Simulation summary

Crystal & Space group & Functional & Density of electronic states at εF [per eV per atom] \\
\hline
CdHgNa2F8 & P-1, #2 & r²SCAN & 0.19 \\
RuNb4Ta4 & I4/mmm, #139 & r²SCAN & 1.00 \\
Ga8CoLu2 & P4/mmm, #123 & r²SCAN & 0.35 \\
AgCu3 & Cmmm, #65 & r²SCAN & 0.28 \\
Ga4WTi5 & P4/mmm, #123 & r²SCAN & 0.38 \\
Sn2MgLa & P4/mmm, #123 & r²SCAN & 0.56 \\
ZnPt2Pd & Cmmm, #65 & r²SCAN & 0.77 \\
Ni9BaP5 & P6_3/mmc, #194 & r²SCAN & 0.55 \\
Ti5Pt & Cmmm & r²SCAN & 0.73 \\
InZnCa2 & Fm-3m, #225 & r²SCAN & 0.50 \\
Pd6Na2P & Fm-3m, #225 & r²SCAN & 0.25 \\
GaZn3Pt6 & P2_1/m, #11 & r²SCAN & 0.35 \\
Au2MgSrGe2 & P-3m1, #164 & r²SCAN & 0.35 \\
Pt2NbAl & P4/mmm & r²SCAN & 0.59 \\
CrFeB & Ima2 & r²SCAN & 0.37 \\
Ca2Zn5Ga3 & Ibam & r²SCAN & 0.34 \\
VTi5Sb2 & P-4m2, #115 & r²SCAN & 1.06 \\
FeMo & R-3m, #166 & r²SCAN & 0.93 \\
CuPd3Sr3 & C2/m, #12 & r²SCAN & 0.30 \\
Ru3Sm2Si5 & P4/mnc, #128 & r²SCAN & 0.26 \\
PuMnRuSi2 & I-4m2 & r²SCAN & 0.64 \\
Zn3Au2Ni2 & C2/m, #12 & r²SCAN & 0.45 \\
ZnAgLaGe2 & I-4m2, #119 & r²SCAN & 0.48 \\
ZnAu4Cu4 & I4/mmm, #139 & r²SCAN & 0.28 \\
Zn8Cu3Y3 & Immm, #71 & r²SCAN & 0.52 \\
Ag6Sr3Sb5 & Pmmn, #59 & r²SCAN+rVV10 & 0.30 \\
Fe4Si & I4/m, #87 & r²SCAN & 0.47 \\
BiZn & P6_3/mmc, #194 & r²SCAN+rVV10 & 0.33 \\
SnPt14Pd & Amm2, #38 & r²SCAN & 1.51 \\
Sc4Y3S8 & C2/m, #12 & r²SCAN & 0.39 \\
Sr2RhAuC & P4/mmm & r²SCAN & 0.31 \\
Cu2Si2AsP3 & C2, #5 & r²SCAN & 0.52 \\